tungsten [Pm-3n, no. 223], Pd hopping between interstitial positions by r2SCAN → Bader charge of Pd (in the lowest state) -1.11 e, magnetic moment of Pd (in the lowest state) 0 μB, relaxation volume (in the lowest state) 22.0 Å³, shortest Pd-W distance (in the lowest state) 2.33 Å